Be5CN2 (P6_3mc, No. 186)
functional: DFT-HSE06
calculated minimum direct energy gap: 5.10 eV
ρ_calc: 2.61 g cm⁻³

Ba2HgTeO6 (Fm-3m, No. 225)
functional: DFT-r2SCAN
calculated minimum direct energy gap: 0.40 eV